isolated slab with 6 metal-atom layers built from bulk P42/nmc ZrO₂ in the (101) orientation, indexed on a 3.6 × 3.6 × 5.2 Å cell, bare, doped with 1 N for O and 1 F for O per 45 Å² cell, dopants in the second cation layer by r2SCAN+rVV10 (remark: this method missed its lab check) → segregation energy relative to dopants at the film center (negative when segregation is favored) -0.134 eV per N